Simulation summary

| Crystal | Space group | Case | Functional | Remark | Result |
|---|---|---|---|---|---|
| rhombohedral LiTaO3 | - | F–vacancy pair moving on the O sublattice, 1+ charge state | DFT-HSE06 | - | migration energy along at least the [1 2 -1] direction 2.11 eV; highest transition state energy for dopant hopping 2.11 eV |
| cubic Zr2C | - | (110) face, terminated by Zr2C over Zr | DFT-r2SCAN | - | work function Φ 3.19 eV |
| (Y0.104La0.896)2O3 | Ia-3 | random alloy | DFT-HSE06 | - | theoretical E_gap 4.95 eV |
| AlTaO4 | I41md | Si on Al's site, in the growth that favours it most | r2SCAN with HSE06 band edges | further charges may be stable | formation energy at the VBM for charge state +1 -2.22 eV; formation energy at the VBM for charge state 0 1.28 eV; formation energy at the VBM for charge state -1 5.90 eV |
| DyBi2O4I | P4/mmm | self-trapped hole | DFT-r2SCAN | no self-trapped carrier was found | E_trap 0.00 eV |
| Pb3(PO4)2 | C2/c | (11-1) face, terminated by O over PbO3 | DFT-r2SCAN | - | surface energy 0.40 J m-2 |
| Cd2ZnSe2S | Cmc21 | F substitutional on S (FS) | r2SCAN+rVV10 with HSE06 band edges | - | transition level (-/+) above Ev 1.76 eV; transition level (-/+) below Ec 0.27 eV |
| Sr6Y2Al4O15 | C2 | Mg substitutional on Y (MgY) | r2SCAN with HSE06 band edges | - | acceptor level (-/0) above Ev 1.31 eV; acceptor level (-/0) below Ec 4.41 eV |